Calculations on CrSe$_2$ (space group Pa-3) with DFT-PBE (remark: doubtful: it includes the strain energy of another functional's geometry) yield an energy relative to the octahedral (1T) structure of 78.72 meV/atom.